We ran PBE+D3 on HgGeO3 (space group R32) and found that its cell volume per atom is 12.3 Å3/atom.